At the DFT (PBEsol) level, the band of the skeletal bend at CH bonded to two C and Hf (mixed with the bend of CH bonded to two C and Hf; skeletal bend at HfH bonded to five C, N and O; the higher in wavenumber of 2 such; 2 modes per cell) at the reacting site after the step O-Hf(C5H5)(NMe2)2* → O-HfH(C5H5)(NMe2)* + MeN=CH2 (earlier: HfCp(NMe2)3 binds at O-H and loses NMe2 as HNMe2) on alpha-cristobalite SiO2 (101) surface carrying 4.9 × 10¹⁴ single silanols/cm² (cell area 1.6 nm²) (remark: not checked against measurements; the product may have lower forms) shows an infrared intensity (per cell, field normal to the surface) of 2.4 km/mol.
According to DFT (PBEsol), the band of the O-H stretch of OH bonded to Al (7 modes per cell) on hydroxylated alpha-Al2O3 (0001) carrying 5.1 × 10¹⁴ terminal and 5.1 × 10¹⁴ bridging OH per cm² (cell area 1.4 nm²) (remark: not checked against measurements; rough, from few k-points) has an infrared intensity (per cell, summed over both in-plane directions) of 170 km/mol.
At the DFT (PBEsol) level, the band of the twist of NH2 bonded to two Si (mixed with the Mo-N stretch of N bonded to Mo and Si; one mode per cell) at the reacting site before the step N-MoF5* + N2H4 → N-MoF4(NHNH2)* + HF (earlier: MoF6 binds at N-H and loses F as HF; one surface proton had also moved) on β-Si3N4(0001) functionalized with NH2 at 6.0/nm² and NH at 6.0/nm² (cell area 1.5 nm²) (remark: not checked against measurements; rough, from few k-points) shows an infrared intensity (per cell, summed over both in-plane directions) of 190 km/mol.
According to r2SCAN+rVV10, the band of the symmetric Si-H stretch of SiH2 bonded to Cl and Si (one mode per cell) at the reacting site after the step SiH2Cl2(g) → SiH2Cl* + Cl* (at an adatom and the nearest rest atom (bare Si and bare Si)) on clean Si(111)-2×2 with adatoms (1.5 nm² cell) (remark: not checked against measurements; this method's intensities are noisy on Si and Ge, and weak ones by twofold or more; the product may have lower forms) has an infrared intensity (per cell, field normal to the surface) of 9.2 km/mol.
At the rev-vdW-DF2 level, the band of the O-H stretch of weakly hydrogen-bonded OH bonded to two Hf (one mode per cell) at the reacting site after the step O-H* + HfI4 → O-HfI3* + HI on hydroxylated (-111) surface of monoclinic HfO2 with 2.3 terminal OH/nm² and 2.3 bridging OH/nm² (cell area 1.3 nm²) (remark: not checked against measurements; the product may have lower forms) shows an infrared intensity (per cell, field normal to the surface) of 1.7 km/mol.
According to DFT (PBEsol), the band of the bend of NH bonded to three Al (the lower in wavenumber of 2 such; one mode per cell) at the reacting site before the step N-H* + MoO2Cl2 → N-MoO2Cl* + HCl on NH2/H-terminated AlN(10-10) (one NH2 on each surface Al, one H on each surface N) (cell area 0.9 nm²) (remark: not checked against measurements) has an infrared intensity (per cell, field normal to the surface) of 0.0 km/mol.
According to DFT (PBEsol), the band of the symmetric C-H stretch of CH3 bonded to Si (3 modes per cell) at the reacting site after the step Ge-H* + SiMe3(NMe2) → Ge-SiMe3* + HNMe2 on H/Ge(100)-(2×1) at 1 ML coverage (one H on each dimerized Ge) (cell area 1.3 nm²) (remark: not checked against measurements; the product may have lower forms; rough, from few k-points) has an infrared intensity (per cell, summed over both in-plane directions) of 6.1 km/mol.
At the DFT (PBEsol) level, the band of the O-H stretch of weakly hydrogen-bonded OH bonded to Si (one mode per cell) at the reacting site after the step O-H* + SiMe3(NMe2) → O-SiMe3* + HNMe2 on OH-functionalized 4H-SiC(0001) with one group per top-layer Si atom (cell area 1.0 nm²) (remark: not checked against measurements; an idealized termination; the product may have lower forms) shows an infrared intensity (per cell, field normal to the surface) of 25 km/mol.